First-principles data

r2SCAN with semicore states gives an O atom (bonded to 3 In and 1 Zn at 1.98 to 2.30 Å) in amorphous ternary oxide containing indium and zinc in a mole ratio of 1 to 5 (melt-quench model no. 4, without defects) (remark: such values missed their lab check; a learned potential made the glass) a quadrupole coupling C_Q of ¹⁷O of 3.31 MHz.
r²SCAN gives an added Co atom in a-MgSiO3 (net charge -1, mean of per-cell minimum-energy sites) (remark: this method missed its lab check; a learned potential made the glass) a distance from Co to its nearest atom of 2.00 Å.
HISS gives the Si–H complex (Si_Al–H_i) in alpha-Al2O3 (R-3c, rhombohedral) (net spin moment: 1 μB for charge +1, 0 μB for charge 0, metastable defect configuration for charge 0) (remark: one charge is never the lowest (negative U); such values missed their lab check) a relaxation energy (charge +1, from the geometry of charge 0) of 2.70 eV, a Huang Rhys factor (charge +1, from the geometry of charge 0) of 47, an effective phonon energy (charge +1, along the +1/0 configuration coordinate) of 54 meV, a relaxation energy (charge 0, from the geometry of charge +1) of 2.61 eV, a Huang Rhys factor (charge 0, from the geometry of charge +1) of 44 and an effective phonon energy (charge 0, along the +1/0 configuration coordinate) of 54 meV.
CCSD(T)//ωB97X-D3(BJ) predicts that Ni(CO)3(NH3) → Ni(CO)2(NH3) + CO (gas phase) (remark: not checked against measurements; some of this molecule's thresholds have a large triples correction) has a bond dissociation energy at 0 K of 1.18 eV.
rev-vdW-DF2 predicts that the band of the symmetric Si-Cl stretch of Cl bonded to Si (mixed with the Ge-Si stretch of Si bonded to three Cl and Ge; one mode per cell) at the reacting site after the step SiHCl3(g) → SiCl3* + H* (at the two atoms of one dimer (bare Ge and bare Ge)) on bare silicon (001) surface with a 2×1 reconstruction (supercell cross-section 2.4 nm²) (remark: the product may have lower forms) has a mean length of the stretching bonds of 2.072 Å.
optB86b-vdW on r2SCAN geometries gives Fe on C's site in MoC (P-6m2) (rich limits set by the pure elements or spontaneous vacancies, ignoring other compounds) (remark: not checked against measurements) a solution energy (Mo-rich, Fe from bulk Fe) of 3.96 eV and a solution energy (C-rich, Fe from bulk Fe) of 4.41 eV.
TASK on r2SCAN geometries predicts that Sn-substituted α-Ga2O3 (R-3c) ([Sn] = 1.3×10²¹ cm⁻³, 3.12% of Ga sites) (periodically repeated neutral dopants, lattice constants fixed at the undoped r2SCAN values, no SOC) (remark: the same calculation in HSE06 missed its lab check) has an optical effective mass along c (undoped host with as many electrons in rigid bands) of 0.465 m_e and an optical effective mass perpendicular to c (undoped host with as many electrons in rigid bands) of 0.438 m_e.
HSE06 ΔSCF on r2SCAN geometries predicts that the Hf–F complex (Hf_In–F_i) in cubic In2O3 (charge 0, on the In site with 6 O at 2.13 to 2.23 Å, atom: Hf with 6 O at 2.06 to 2.19 Å and 1 F at 2.10 Å, part of the defect) (remark: such values missed their lab check, which had only other elements; the frozen core may make Hf's shifts 10 to 20% too large) has a core-level Hf 4f binding-energy shift (relative to Hf on In's site at charge +1) of -0.36 eV.